Compound	System	Theory	Remark	Result
4-atom zinc nucleus on the clean ZrN(100) surface	lowest in energy among the flat-lying isomers	r2SCAN+rVV10	-	r_min(Zn-Zn) within the cluster 2.65 Å; shortest distance to a surface N atom 2.17 Å; overall charge state of the cluster from Bader charge analysis -0.83 e; net Hirshfeld spin moment of the cluster 0.0 μB; cluster adhesion energy referenced to the unrelaxed gas-phase cluster in its supported shape (positive means bound) 4.55 eV
a 3-atom Zn cluster on monolayer 1T-HfS2	lowest flat-lying form	r2SCAN+rVV10	the flat form isn't level	r_min(Zn-Zn) within the cluster 2.35 Å; shortest distance to a surface S atom 2.38 Å; overall charge state of the cluster from Bader charge analysis 1.22 e; net Hirshfeld spin moment of the cluster 0.0 μB; cluster adhesion energy referenced to the unrelaxed gas-phase cluster in its supported shape (positive means bound) 2.36 eV
Zn_5 on NH-terminated TiN(111), NH filling every site of the next N layer	lowest in energy among the flat-lying isomers	r2SCAN+rVV10	an idealized termination	r_min(Zn-Zn) within the cluster 2.66 Å; shortest distance to a surface H atom 2.53 Å; overall charge state of the cluster from Bader charge analysis 0.07 e; net Hirshfeld spin moment of the cluster 0.0 μB; cluster adhesion energy referenced to the unrelaxed gas-phase cluster in its supported shape (positive means bound) 1.28 eV
4-atom Zn cluster on bare β-Mo2N(001)	most favorable stacked or standing-up configuration	DFT-PBEsol	the heaped form may be barely stable, or a saddle	r_min(Zn-Zn) within the cluster 2.46 Å; shortest distance to a surface N atom 2.12 Å; overall charge state of the cluster from Bader charge analysis 0.08 e; net Hirshfeld spin moment of the cluster 0.0 μB; cluster adhesion energy referenced to the unrelaxed gas-phase cluster in its supported shape (positive means bound) 4.19 eV
adsorbed Zn cluster of size n = 6 on Ta(110)	lowest in energy among the flat-lying isomers	r2SCAN+rVV10	-	r_min(Zn-Zn) within the cluster 2.60 Å; shortest distance to a surface Ta atom 2.59 Å; overall charge state of the cluster from Bader charge analysis -1.56 e; net Hirshfeld spin moment of the cluster 0.0 μB; cluster adhesion energy referenced to the unrelaxed gas-phase cluster in its supported shape (positive means bound) 11.19 eV
adsorbed Zn cluster of size n = 6 on Ti(0001)	lowest in energy among the flat-lying isomers	DFT-PBEsol	the program warned about an electronic state; the slab's magnetism may be an artefact	r_min(Zn-Zn) within the cluster 2.64 Å; shortest distance to a surface Ti atom 2.50 Å; net Hirshfeld spin moment of the cluster 0.0 μB; cluster adhesion energy referenced to the unrelaxed gas-phase cluster in its supported shape (positive means bound) 10.65 eV
a 5-atom Zn cluster on hydroxylated α-Al2O3(0001), with 15.3 bridging OH per nm²	lowest heaped or upright form	r2SCAN+rVV10	-	r_min(Zn-Zn) within the cluster 2.49 Å; shortest distance to a surface O atom 2.11 Å; overall charge state of the cluster from Bader charge analysis 0.06 e; net Hirshfeld spin moment of the cluster 0.0 μB; cluster adhesion energy referenced to the unrelaxed gas-phase cluster in its supported shape (positive means bound) 1.28 eV